{"compound": "wurtzite zinc(II) oxide", "system": "Te replacing O, charge +1, spin 1/2, about C1 symmetry, nucleus: Zn with 3 O at 1.94 to 1.95 Å and 1 Te at 2.64 Å, 2.64 Å from the atom with the most spin", "method": "r2SCAN on HSE06 geometries", "quadrupole coupling eQVzz/h of ⁶⁷Zn [MHz]": 35.5, "net spin on the atom (in its Voronoi cell) [electrons]": 0.058}